DFT results

The (11-20) surface of GaAl4P5 (space group R3m) (7.8 Å film) was studied in PBE, where its electron affinity equals 4.30 eV.

The (010) face of ordered ScTa0.5Nb0.5O4 (space group Cmmm, No. 65) (film 6.9 angstroms in thickness) was studied in PBE, where its electron affinity equals 3.98 eV.

A (110) film of Na2HgO2 (about 7 Å thick) was studied in PBE, where its electron affinity equals 2.83 eV.

Experiment gives GaAs (F-43m) an electron affinity of 4.07 eV (single crystal, (110) face, photoelectric threshold minus gap). Within r2SCAN, the (110) surface of SC16 GaAs (space group Pa-3) (7.3 Å film) (remark: doubtful: the cells may differ in a second way, such as a distortion that only some of them made, so their differences needn't come from the stated change) is found to have an electron affinity of 4.12 eV.

The (11-20) surface of CdHgSTe (space group R3m) (6.6 Å film) was studied in HSE06, where its electron affinity equals 4.06 eV.

Within PBE, the (110) face of NiTiSi (space group F-43m, No. 216) (film 9.9 angstroms in thickness) is found to have an electron affinity of 4.08 eV.

Experimentally, the (110) surface of GaP (F-43m) has an electron affinity of 3.45 eV (single crystal, (110) face, cleaved surface, approximate preliminary value, photoemission). The (110) face of zinc-blende GaP (film 7.7 angstroms in thickness) was studied in PBE+SOC, where its electron affinity equals 4.16 eV.

Within PBE, the (100) face of AlGa2AsSb2 (space group Imm2, No. 44) (film 8.6 angstroms in thickness) is found to have an electron affinity of 4.17 eV.

A sheet of AlN was studied in PBEsol, where its electron affinity equals 2.44 eV.

When NbLiO3 (R3c) is measured, the electron affinity is 1.5 eV. The (11-20) face of ferroelectric NbLiO3 (space group R3c, No. 161) (film 10.3 angstroms in thickness) was studied in HSE06@PBE, where its electron affinity equals 3.09 eV.

A sheet of Mo2Te3S (space group Cm) (1 layer) was studied in LDA (remark: doubtful), where its electron affinity equals 3.83 eV.

The (010) face of Al3GaIn2P3As3 (space group Cm, No. 8) (film 12.1 angstroms in thickness) was studied in WC, where its electron affinity equals 3.97 eV.

Experiment gives the (110) surface of InP (F-43m) an electron affinity of 4.38 eV (single crystal, (110) face, photoelectric threshold minus gap). The (110) face of zinc-blende InP (film 12.6 angstroms in thickness) was studied in PBE+D3, where its electron affinity equals 4.20 eV.

The (11-20) face of ordered InAs0.5Sb0.5 (space group P3m1, No. 156) (film 4.5 angstroms in thickness) was studied in HSEsol, where its electron affinity equals 3.46 eV.

Within LDA, the (100) face of lautite (CuAsS) (space group Pnma, No. 62) (film 11.2 angstroms in thickness) is found to have an electron affinity of 4.44 eV.

Within PBE+U, the (11-20) surface of Li2Zn2PAs (space group R3m) (8.3 Å film) is found to have an electron affinity of 2.88 eV.

Within PBEsol, the (11-20) face of BiAgS2 (space group R-3m, No. 166) (film 4.1 angstroms in thickness) is found to have an electron affinity of 3.21 eV.

Within PBE, the (11-20) face of ScLiS2 (space group P-6m2, No. 187) (film 8.7 angstroms in thickness) is found to have an electron affinity of 3.50 eV.

Within PBEsol, the (11-20) face of Ga2NAs (space group P3m1, No. 156) (film 5.4 angstroms in thickness) is found to have an electron affinity of 4.53 eV.

Within PW91, the (110) surface of HfTiO4 (space group I41md) (9.4 Å film) is found to have an electron affinity of 4.81 eV.

Within rev-vdW-DF2, a nanosheet of MnCdCl4 (space group C2/m, No. 12) (2-layer-thick film) is found to have an electron affinity of 4.70 eV.

A sheet of HfZrS4 (space group C2/m) (3 layers) was studied in PBE+D3(BJ), where its electron affinity equals 5.34 eV.

Within PBEsol, the (010) surface of In2GaP2As (space group Imm2) (18.4 Å film) is found to have an electron affinity of 4.19 eV.

The (001) face of rock-salt MgS (space group Fm-3m, No. 225) (film 10.4 angstroms in thickness) was studied in MS2, where its electron affinity equals 2.31 eV.